Computed values

[r2SCAN meta-GGA] trigonal V₆C₅: bulk modulus B = 251 GPa
[r²SCAN+rVV10] orthorhombic HfInCuS₄ [Imma, No. 74]: bulk modulus B = 87 GPa
[r²SCAN+rVV10] triclinic FeW₄N₇₀Br [P1, No. 1]: bulk modulus B = 13 GPa
[r²SCAN+U] monoclinic AlScCoO₄ [P2/m, No. 10]: bulk modulus B = 188 GPa